| formula | symmetry | system | theory | wavenumber of the lowest-lying optical phonon at the Brillouin zone centre (negative if imaginary) [cm-1] |
|---|---|---|---|---|
| BaSrAg2P2 | P-3m1 | -3.6% biaxial strain in the (0001) plane, other dimensions held | DFT-r2SCAN | 84.49 |